r2SCAN run on CSSc4 (space group Imma, #74) finished: formation energy = -0.99 eV per atom
r2SCAN run on Ge6Ru7Y4 (space group Im-3m, #229) finished: formation energy = -0.65 eV per atom